Calculated properties

A neutral N vacancy in ZnZr2N3 (space group R3m) was studied in r²SCAN with the RPA's correction, where its V_N formation energy (RPA-corrected) equals 2.18 eV.

A neutral N vacancy in Li2ZrN2 (space group P-3m1) was studied in r²SCAN with the RPA's correction, where its V_N formation energy (RPA-corrected) equals 4.34 eV.